Within r²SCAN+D3(BJ), monoclinic In6Ga2Te3Se3S2 [Cm] (remark: doubtful: it includes the strain energy of another functional's geometry) is found to have an alloy formation enthalpy from the R3m parent compounds In3GaSe3S and In3GaTe3S of 5.035 meV per atom.
TiSe2 [C2/m] was studied in optPBE-vdW, where its average DOS within approximately ±0.4 eV of the Fermi level equals 0.353 states/eV per atom.